| formula | system | method | remark | result |
|---|---|---|---|---|
| a parallel bilayer of MgCl2 on PtS2 midway between AbC AbC and AbC BcA stacking | sites lettered from the bottom, anions in capitals, strained to a common lattice | HSE06-D3(BJ) on r2SCAN+rVV10 geometries | not checked against measurements; sensitive to the layer spacing, which this method didn't relax | total energy referenced to the AbC AbC stacking order 18.69 meV per unit cell |
| parallel bilayer of MgBr2 on ZrSe2 with its upper layer shifted 1/6 of the cell's long diagonal from AbC CaB stacking | commensurate cell strained to a common lattice, A/B/C lettering from the lowest plane up, upper case for anions, AbC AbC at a shift of 1/3 | r2SCAN+rVV10 | not checked against measurements | total energy referenced to the AbC AbC stacking order 40.39 meV per unit cell; interlayer distance between facing atomic planes 3.580 Å; potential step (top vacuum minus bottom vacuum) 109.8 mV |
| parallel bilayer of MgBr2 on HfSe2 with its upper layer shifted 7/12 of the cell's long diagonal from AbC CaB stacking | commensurate cell strained to a common lattice, A/B/C lettering from the lowest plane up, upper case for anions, AbC AbC at a shift of 1/3 | r2SCAN+rVV10 | not checked against measurements | total energy referenced to the AbC AbC stacking order 13.03 meV per unit cell; interlayer distance between facing atomic planes 3.348 Å; potential step (top vacuum minus bottom vacuum) 76.3 mV |